[r2SCAN] Mg2Au5Al (Pbam), (201) face (remark: on (201), next to Au): energy of H2's fragments side by side in r2SCAN = 0.24 eV
[r2SCAN] Sc6SbS4 (Cmcm), (130) face (remark: on (130), next to Sc): energy of H2's fragments side by side in r2SCAN = -1.10 eV
[r2SCAN] BaCa2Au4 (Immm), (112) face (remark: on (112), next to Au, Ba and Ca): energy of H2's fragments side by side in r2SCAN = -0.12 eV
[r2SCAN] La5RuTe4 (I4/m), (001) face (remark: on (001), next to La and Ru): energy of H2's fragments side by side in r2SCAN = -1.78 eV
[r2SCAN] Nb3WMo (I4mm), (001) face (remark: on the first side of (001), next to Nb): energy of H2's fragments side by side in r2SCAN = -1.55 eV
[r2SCAN] Ga2SiTe (I-42d), (110) surface (remark: on (110), next to Ga and Si): energy of H2's fragments side by side in r2SCAN = -1.08 eV
[r2SCAN] Ta2Nb5W5 (C2/m), (001) face (remark: on the TaNbW side of (001), next to Nb, Ta and W): energy of H2's fragments side by side in r2SCAN = -2.11 eV
[r2SCAN] Ag2SbSe3 (Pnma), (010) surface (remark: on (010), next to Se): energy of H2's fragments side by side in r2SCAN = -0.07 eV
[r2SCAN] chalcopyrite BeSiAs2 (I-42d), (110) surface (remark: on (110), next to As and Si): energy of H2's fragments side by side in r2SCAN = -1.28 eV
[r2SCAN] Er2Co2Sn (Immm), (001) surface (remark: on (001), next to Co and Er): energy of H2's fragments side by side in r2SCAN = -1.12 eV
[r2SCAN] Y3Cu2Al7 (R-3m), (02-21) face (remark: on (02−21), next to Al and Y): energy of H2's fragments side by side in r2SCAN = -1.25 eV
[r2SCAN] PdSO3 (P21/m), (010) surface (remark: on (010), next to O and Pd): energy of H2's fragments side by side in r2SCAN = -1.21 eV
[r2SCAN] UTi3Tc4 (Pmmm), (112) surface (remark: on (112), next to Tc and Ti): energy of H2's fragments side by side in r2SCAN = -2.30 eV
[r2SCAN] Y3Pt4Ge6 (P21/m), (014) face (remark: on (014), next to Ge, Pt and Y): energy of H2's fragments side by side in r2SCAN = -0.56 eV
[r2SCAN] ZnAlSbTe (R3m), (11-20) face (remark: on (11−20), nearest to Al and Sb): energy of H2's fragments side by side in r2SCAN = 0.27 eV
[r2SCAN] MnP-type NiSi, (111) face (remark: on (111), next to Ni and Si): energy of H2's fragments side by side in r2SCAN = -0.86 eV
[r2SCAN] SrCu9Si2 (I41/amd), (210) face (remark: on (210), next to Cu and Sr): energy of H2's fragments side by side in r2SCAN = -0.86 eV